We ran the spin-polarised Bethe-Salpeter equation (on G0W0's levels from HSE06) on TcH8As4O16 (P-1, No. 2) and found that its lowest d–d excitation energy from the Bethe–Salpeter equation is 2.98 eV.

We ran the spin-polarised Bethe-Salpeter equation (on G0W0's levels from HSE06) on Sr2AlOsF12 (P-3, No. 147) and found that its lowest d–d excitation energy from the Bethe–Salpeter equation is 4.16 eV.